amorphous InGaZnO4, In atom (bonded to 5 O and 1 H; to 5 O without the defect; 2.10 Å from the defect) at interstitial H (charge -1; as H on metal; nearest metals Zn at 1.7 Å, In at 2.1 Å, Zn at 2.9 Å, Ga at 3.0 Å and In at 3.2 Å); HSE06 on r2SCAN geometries (remark: such values missed their lab check, which had only other elements; a learned potential made the glass; usually not the lowest form at this charge; includes a lasting rearrangement of the glass; the sign means little, as η is near 1); ¹¹⁵In NMR quadrupolar coupling parameter C_Q: -173 MHz